Formula	Case	Method	Remark	Result
Si substituting for Ir at the Σ3 (112)[1-10] symmetric tilt grain boundary in IrAl with the CsCl structure	substituted for Ir where the boundary is most open, one solute atom per 0.88 nm² of grain boundary	DFT-r2SCAN	not checked against measurements	segregation energy relative to a substitutional site in bulk IrAl (negative = favorable segregation) -0.02 eV
iridium on Al sites in the IrAl(110) / Ta-terminated WC-type TaN(0001) coincidence interface	interface supercell with 9:16 surface cells, twist 5.9°, TaN strain components -0.4% and -4.2%, 1 antisite atom per 1.14 nm²	DFT-PBEsol	not checked against measurements; an idealized interface, with no sites tried inside the TaN	ΔE_seg for the lowest-energy segregation site, bulk IrAl substitutional reference (negative = attractive) -2.38 eV
Si substituting for Al at the metastable form of the coincidence interface of IrAl(110) with O-terminated α-quartz SiO2(0001)	one solute per 1.27 nm² of interface, lattice-matched at 10:6 surface cells with a 0° twist, mismatch strain of 1.4% and -0.6% taken up by SiO2	DFT-r2SCAN	not checked against measurements; an idealized interface, with no sites tried inside the SiO2; the partner has distorted; the clean interface may be only metastable; the host has moments that may be an artifact	ΔE_seg for the lowest-energy segregation site, bulk IrAl substitutional reference (negative = attractive) -1.43 eV